Crystal  Space group  Case  Method  Defect formation enthalpy ΔHf [eV]
LaYAl2O6  R32  neutral Al-on-La antisite, 40-atom cell, from the pure elements  PBEsol  4.58